DFT results

ordered TlI₀.₇₅Br₀.₂₅ (Pm3̄m, no. 221) | HSE06+D3 | net magnetization 0.0 μB/atom
RbBS₈ (C2, no. 5) | r2SCAN | net magnetization 0.0 μB/atom
TaMgN₂ (P6₃/mmc, no. 194) | r2SCAN | net magnetization 0.0 μB/atom
digallium trisulfide (Ga₂S₃) (Cm, no. 8) | r2SCAN | net magnetization 0.0 μB/atom
Li2InSn (F-43m) | r2SCAN | net magnetization 0.0 μB/atom
zinc selenite (ZnSeO₃) (R3̄, no. 148) | r²SCAN+rVV10 | net magnetization 0.0 μB/atom
caesium cadmium fluoride (CsCdF₃) (P6₃/mmc, no. 194) | r2SCAN | net magnetization 0.0 μB/atom
HgLaI₅ (C2/m, no. 12) | HSE06+D3 | net magnetization 0.0 μB/atom
Zr₂GeSiTe₂ (P4̄m2, no. 115) | r²SCAN+rVV10 | net magnetization 0.0 μB/atom
Co₄YB₄ (P4₂/nmc, no. 137) | r2SCAN (remark: the magnetic order is undecided) | net magnetization 0.0 μB/atom
PbBr₆ (I4/mmm, no. 139) | r2SCAN | net magnetization 0.0 μB/atom
Hg₂Sb₃I (C2/c, no. 15) | r²SCAN+rVV10 | net magnetization 0.0 μB/atom
SrTi(PO4)2 (C2/c) | r2SCAN | net magnetization 0.0 μB/atom
CaLi₂SbH (P4/mmm, no. 123) | HSE06 | net magnetization 0.0 μB/atom
RbAuS2 (P4/mbm) | r²SCAN+rVV10 | net magnetization 0.0 μB/atom
Hf2SiO6 (P312) | r2SCAN | net magnetization 0.0 μB/atom